Compound  Symmetry  Theory  d_min(Ni–first shell) [Å]  Longest Ni–X distance (X = first-shell neighbor) [Å]
Ni₃AgSn₂Sb  Cm  r²SCAN  2.494  2.789
Ru₂NiCu₅  C2/m  r²SCAN  2.443  2.986
Ir8Ni3  C2/m  r²SCAN  2.634  2.694
Ti₄CoNiAl₅  Pm  r²SCAN  2.441  2.563
Ni2AgSn6  C2/m  r²SCAN  2.613  2.833
Co2Pt2Ni3  C2/m  PBEsol  2.534  2.601
Fe₅CoNi  Cm  r²SCAN  2.467  2.882
Ru₂Co₃Ni  Pm  r²SCAN  2.463  2.627
wolframite-type NiMoO₄  -  HSE06  2.043  2.109
Co₂Ni₃Pd₃  P2/m  PBEsol  2.481  2.745
Ni₅Ge  C2/m  r²SCAN  2.445  2.517
Ru₅NiSi₆  C2/m  r²SCAN  2.469  2.489
RuNiGeSi  P2₁  r²SCAN  2.368  2.969